First-principles data

formula	symmetry	case	method	E_f [eV/atom]
Zr2CH	P3m1	-	r²SCAN	-0.82
Sr2ScO3Cl	P4/nmm	-	r2SCAN+rVV10	-3.40
K4AgBr5	R-3m	-	r2SCAN+rVV10	-1.65
Np3Ge5Si2	Cmmm	-	r²SCAN	-0.41
MgIr3	I4/mmm	-	r²SCAN	-0.18
Y2O2(SeO3)	Cmc21	-	r2SCAN+rVV10	-2.83
Li2Ce4N4S3	R-3m	-	r2SCAN+rVV10	-1.88
Lu3Zr4Pd8	I4/mmm	no spin	r²SCAN	-0.77
Ta4NbC5	R-3m	-	r²SCAN	-0.68
Pb2GeSiO6	P-31c	-	r2SCAN+rVV10	-1.99
Hg3In3As4Se2	P-4m2	-	PBE	-0.14
CeOSe	P4/nmm	-	r²SCAN	-2.87
SrNiSi	Pnma	-	r²SCAN	-0.48
Gd3O4I	I-4m2	-	r²SCAN	-3.34
Tb2ThNi2	C2/m	-	r²SCAN	-0.34
TlCu27I28	P3	-	r2SCAN+rVV10	-0.16